DFT results

Formula  Theory  Remark  Harmonic free energy of adsorption at 10 Pa and 200 °C [eV]  Harmonic free energy of adsorption at 10 Pa and 300 °C [eV]  Harmonic free energy of adsorption at 10 Pa and 400 °C [eV]
CH<sub>3</sub>CH<sub>2</sub>I* on Ru(0001)  RPBE//rev-vdW-DF2  the same calculation in rev-vdW-DF2 missed its lab check on binding energies  0.77  1.01  1.25
CH3Br adsorbed on Mo(321)  RPBE//rev-vdW-DF2  the same calculation in rev-vdW-DF2 missed its lab check on binding energies  0.68  0.89  1.11